First-principles data

- the product complex of the gas-phase ligand exchange Hf(CH3O)4 + Zn(C2H5)2 → Hf(C2H5)(CH3O)3 + Zn(C2H5)(CH3O), singlet: ωB97X-D3(BJ) interatomic distance R(Hf-O) for the bond cleaved during the reaction 2.16 Å, bond order (Mayer) of the Hf–O bond broken on going from reactants to products 0.46, interatomic distance R(Zn-C) for the bond cleaved during the reaction 3.89 Å, bond order (Mayer) of the Zn–C bond broken on going from reactants to products 0.00, hafnium–carbon distance for the bond that the reaction forms 2.24 Å, Mayer bond index of the Hf-C bond that the reaction creates 0.98
- first saddle point along the Hf–O bond-breaking path for HfF3-OHf(OH)3 (HfO2 cluster model) + HF + H3O⁺ in water, 3 further explicit waters, etchant at 1 mol/L, its parts already together, a path on which the metal first binds the new group; at this point: Hf-F forms: B3LYP-D4/C-PCM Hf–O(leaving group) distance 2.148 Å, magnitude of the unstable-mode frequency 126 cm^-1, forming Hf–F bond distance 2.856 Å, forming bond–leaving group bond angle 78 degrees
- 1st intermediate of Hf-O cleavage by aq. HF2⁻ (Hf(OH)3-OHf(OH)3, cluster model for HfO2), 3 further explicit waters, etchant at 1 mol/L, a path on which the metal first binds the new group; at this point: with the bond whole and a new group other than water on the metal: B3LYP-D4/C-PCM Hf–O(leaving group) distance 2.195 Å
- second intermediate in the aqueous cleavage of the Hf-O bond of Hf(OH)3-OY(OH)2(H2O) (a cluster model of doped or mixed HfO2) by H2O2 (keeping its O-O bond), 3 further explicit waters, etchant at 1 mol/L, a path on which the metal first binds the new group; at this point: with the bond whole and a new group other than water on the metal: B3LYP-D4/C-PCM Hf–O(leaving group) distance 2.170 Å
- the second transition state in the aqueous cleavage of the Hf-O bond of HfF3-OSi(OH)3 (a cluster model of a silicate of Hf) by HF with H3O⁺, 3 further explicit waters, etchant at 1 mol/L, its parts already together, a path on which the metal first binds the new group; at this point: Hf-O breaks: B3LYP-D4/C-PCM Hf–O(leaving group) distance 2.817 Å, magnitude of the unstable-mode frequency 86 cm^-1
- post-reactive complex in the gas-phase reaction of Hf(CH3O)4 with HBr to give Hf(CH3O)3Br and CH3OH, singlet: ωB97X-D3(BJ) interatomic distance R(Hf-O) for the bond cleaved during the reaction 2.32 Å, bond order (Mayer) of the Hf–O bond broken on going from reactants to products 0.31, interatomic distance R(H-Br) for the bond cleaved during the reaction 2.72 Å, bond order (Mayer) of the H–Br bond broken on going from reactants to products 0.03, hafnium–bromine distance for the bond that the reaction forms 2.60 Å, Mayer bond index of the Hf-Br bond that the reaction creates 0.79
- intermediate in the aqueous cleavage of the Hf-O bond of Hf(OH)3-OHf(OH)3 (a cluster model of HfO2) by NH2OH (by its O), 3 further explicit waters, etchant at 1 mol/L, a path on which the metal first binds the new group; at this point: with the bond whole and a new group other than water on the metal: B3LYP-D4/C-PCM Hf–O(leaving group) distance 2.170 Å